| crystal | symmetry | system | theory | remark | result |
|---|---|---|---|---|---|
| MgCe (110) | Pm-3m | 8.0 Å film | PBEsol+SOC | - | max. atomic spin moment ms 0.949 μ_B; maximum absolute local orbital moment 0.818 μ_B |
| MgCoCrS4 | Imma | - | TM | - | max. atomic spin moment ms 2.871 μ_B |
| PuPt2Si2 | Cmme | silicon-site antimony (4-fold site), 1 in 12 | DFT-LDA | not the ground state; doubtful: the result may have an error that comes from the set-up or the analysis | max. atomic spin moment ms 4.923 μ_B |
| Sr3CaFe4O12 | Amm2 | neutral Sr vacancy (site 3 of 3), 40-atom cell | HISS | - | max. atomic spin moment ms 3.636 μ_B |
| Co3PtNi2 | P3m1 | (11-20) surface, 5.1 Å film | HSEsol | - | max. atomic spin moment ms 2.333 μ_B |
| Cs2CuMnCl6 | I4/mmm | - | r2SCAN meta-GGA | - | max. atomic spin moment ms 4.220 μ_B |
| perovskite ScCrO3 (001) | - | 10.0 Å film | GGA-PBEsol | not the ground state | max. atomic spin moment ms 2.408 μ_B |
| KFeSSe | P2 | - | r2SCAN meta-GGA | - | max. atomic spin moment ms 3.352 μ_B |